Simulation summary

| Crystal | System | Theory | Nearest Al neighbor distance of the H solute [Å] | Nearest Sc neighbor distance of the H solute [Å] | Bader charge of the hydrogen solute [e] | Voronoi volume of the H solute [Å³] |
|---|---|---|---|---|---|---|
| interstitial H at the Σ11 (113)[1-10] symmetric tilt grain boundary in L12 Al3Sc | optimal segregation site, A = 1.11 nm² per solute atom | r2SCAN | 1.74 | 1.85 | -0.87 | 12.2 |